ScTaGe4 (space group F222), (110) surface plane, 4.5 Å slab by PET-OMat-S (machine-learned potential) -> E_surf 0.95 J m⁻²
Al2B2N3P (space group Cm), (010) surface plane, 4.0 Å slab by r2SCAN meta-GGA (remark: doubtful: it includes the strain energy of another functional's geometry) -> E_surf 1.25 J m⁻²
ordered Sn0.5Ge0.5Se0.5Te0.5 (space group Cm), (010) surface plane, 6.3 Å slab by DFT (PBEsol) -> E_surf 0.41 J m⁻²
Mg3Zn2O5 (space group C2/m), (100) surface, 8.7 Å film by DFT (PBEsol) -> E_surf 2.62 J m⁻²